Computed values

| Crystal | Case | Method | Remark | Result |
|---|---|---|---|---|
| SiH<sub>2</sub>Cl<sub>2</sub> on unpassivated TiN(100) | molecular adsorbate, areal density 0.86 nm⁻² | vdW-DF2 | the same calculation in r2SCAN+rVV10 missed its lab check; at best metastable, as a reacted form is lower in r2SCAN+rVV10 | adsorption energy (negative if bound) -1.18 eV |
| benzotriazole adsorbed on amorphous SiO2 with 4.1 Si-CH3 per nm² | molecular adsorbate, areal density 0.69 nm⁻² | r²SCAN+rVV10 | not checked against measurements; one small patch, and a learned potential made the glass | adsorption energy (negative if bound) -0.88 eV |
| SiMe3(OMe) adsorbed on bare Si(100), with buckled dimers (p(2×2)) | molecular adsorbate, areal density 0.85 nm⁻² | rev-vdW-DF2//r²SCAN+rVV10 | the same calculation in r2SCAN+rVV10 missed its lab check; at best metastable, as a reacted form is lower in r2SCAN+rVV10 | adsorption energy (negative if bound) -1.23 eV |
| iPrOH adsorbed on hydroxylated α-Al2O3(0001), with 15.3 bridging OH per nm² | molecular adsorbate, areal density 0.73 nm⁻² | rev-vdW-DF2//r²SCAN+rVV10 | not checked against measurements | adsorption energy (negative if bound) -0.77 eV |
| pyridine adsorbed on bare bixbyite Y2O3(111) | molecular adsorbate, areal density 0.52 nm⁻² | r²SCAN+rVV10 | - | adsorption energy (negative if bound) -1.42 eV |
| ZnMe2 adsorbed on bare monoclinic ZrO2(-111) | coverage 0.75 per nm², intact | rev-vdW-DF2//r²SCAN+rVV10 | not checked against measurements | adsorption energy (negative if bound) -0.78 eV |
| MeSH adsorbed on β-Si3N4(0001) with 6.0 NH2 and 6.0 NH per nm² | molecular adsorbate, areal density 0.67 nm⁻² | r²SCAN+rVV10 | not checked against measurements | adsorption energy (negative if bound) -0.36 eV |
| WF<sub>6</sub> on unpassivated AlN(10-10) | molecular adsorbate, areal density 1.08 nm⁻² | RPBE-D3//r²SCAN+rVV10 | not checked against measurements; partly dissociated, with a bond stretched by over 18%; at best metastable, as a reacted form is lower in r2SCAN+rVV10 | adsorption energy (negative if bound) -3.26 eV |
| SiI<sub>4</sub> on a (2×2)-O overlayer at hcp hollows on Ru(0001), θ_O = 1/4 ML | molecular adsorbate, areal density 0.99 nm⁻² | rev-vdW-DF2 | not checked against measurements; at best metastable, as a reacted form is lower in r2SCAN+rVV10 | adsorption energy (negative if bound) -2.97 eV |
| SiMe3(NMe2) adsorbed on Ir(111), with a quarter layer of O in fcc hollows (2×2) | molecular adsorbate, areal density 0.98 nm⁻² | vdW-DF2 | not checked against measurements; at best metastable, as a reacted form is lower in r2SCAN+rVV10 | adsorption energy (negative if bound) -0.88 eV |
| Zn(C<sub>2</sub>H<sub>5</sub>)<sub>2</sub>(ads) on Cl-precovered Mo(110) with an Cl areal density of 8.0 × 10^14 cm⁻² | periodic surface cell of 1.12 square nanometres | r²SCAN+rVV10//rev-vdW-DF2 | the same calculation in rev-vdW-DF2 missed its lab check on clean surfaces; the layer rearranges into a higher form than its reference, and a lower one may exist | adsorption energy E<sub>ads</sub> (negative = bound) -0.91 eV |
| surface-bound CH<sub>3</sub>C(CH<sub>2</sub>)NH<sub>2</sub> on silicon-terminated NiSi<sub>2</sub>(111) | - | RPBE//rev-vdW-DF2 | the same calculation in rev-vdW-DF2 missed its lab check | adsorption energy E<sub>ads</sub> (negative = bound) -0.35 eV; reaction energy to form it from the gases CH<sub>4</sub>, NH<sub>3</sub> and H<sub>2</sub> 3.29 eV |
| AlH3(NMe3) adsorbed on bare C54-TiSi2(001) | molecular adsorbate, areal density 0.64 nm⁻² | r²SCAN+rVV10 | not checked against measurements; the thin slab distorts; the surface is metastable, as it has a lower form | adsorption energy (negative if bound) -2.32 eV |
| Ta(NtBu)(NEt2)3 adsorbed on bare Cu(111) | molecular adsorbate, areal density 0.67 nm⁻² | r²SCAN+rVV10 | this method missed its lab check | adsorption energy (negative if bound) -1.61 eV |
| WO2I2 adsorbed on Si-terminated tetragonal WSi2(112) | - | optB88-vdW//rev-vdW-DF2 | the same calculation in rev-vdW-DF2 missed its lab check; the surface itself rearranges; some starts fell apart, so it may be short-lived | adsorption energy E<sub>ads</sub> (negative = bound) -3.21 eV; formation energy relative to W(s), HI(g), H<sub>2</sub>O(g) and H<sub>2</sub>(g) -4.33 eV |
| AsH<sub>3</sub> on amorphous InGaZnO<sub>4</sub> with 6.9 OH/nm² | molecular adsorbate, areal density 0.86 nm⁻² | r²SCAN+rVV10 | not checked against measurements; one small patch, and a learned potential made the glass; the surface is metastable, as it has a lower form | adsorption energy (negative if bound) -0.45 eV |